DFT results

At the r2SCAN+rVV10 with HSE06 band edges level, the point defect Mn_{Sb} in rhombohedral Sb₂TeSe₂ [R3m] (at (0, 0, 0.21) on Wyckoff site 3a, growth optimized to form this defect) (remark: further charges may be stable) shows a formation energy E_f of the defect with charge -1 for a Fermi level at the top of the valence band of 0.25 eV.

According to r2SCAN meta-GGA, tetragonal Sr₂RuPt₃Ge₄ [P-4m2] has a main component V_zz of the EFG tensor at Ru of -1.47 ×10²¹ V/m².